DFT results

- RbCuIrBr6 (C2): r2SCAN+rVV10 m_h* (4° from a) 2.9 m_0, hole mass 4° off the ab-plane normal 25 m_0, b-axis hole effective mass 34 m_0
- FeLaGe3 (Cmmm): DFT (r2SCAN) average Bader volume per La atom 22.0 Å3, average Bader volume per Fe atom 14.1 Å3, average Bader volume per Ge atom 21.7 Å3